compound; symmetry; system; functional; iridium isomer shift referenced to metallic iridium [mm/s]
monoclinic CaZnIrO5; C2/c, monoclinic; Mössbauer hyperfine parameters of 193Ir; r2SCAN; 0.77
orthorhombic IrCuIn2; Amm2, orthorhombic; Mössbauer hyperfine parameters of 193Ir; r2SCAN; -0.95
hexagonal Re6IrPd; P-6m2, hexagonal; Mössbauer hyperfine parameters of 193Ir; r2SCAN; 0.71
orthorhombic CaIrSi2; Cmcm, orthorhombic; Mössbauer hyperfine parameters of 193Ir; r2SCAN; 1.26
tetragonal Ta2IrPd; P4/mmm, tetragonal; Mössbauer hyperfine parameters of 193Ir; r2SCAN; 1.02
orthorhombic IrPd2Al2; Cmmm, orthorhombic; Mössbauer hyperfine parameters of 193Ir; r2SCAN; -0.37
trigonal CoAlIrO6; P-31c, trigonal; Mössbauer hyperfine parameters of 193Ir; r2SCAN; 0.96
SrIrN; P42/mmc; 193Ir Mössbauer spectrum; r2SCAN; 1.86
tetragonal La5IrS4; I4/mmm, tetragonal; Mössbauer hyperfine parameters of 193Ir; r2SCAN+rVV10; 3.58
LaYIr2B2N2; P4mm; 193Ir Mössbauer spectrum; r2SCAN; 0.74
monoclinic Ca3La2Ir2; C2/m, monoclinic; Mössbauer hyperfine parameters of 193Ir; r2SCAN; 2.62
monoclinic Sr3Ir2Ge4; C2/m, monoclinic; Mössbauer hyperfine parameters of 193Ir; r2SCAN; 0.71